Simulation summary

formula; symmetry; method; static dielectric constant
LuMgAlO₄; Pnma; HSE06; 16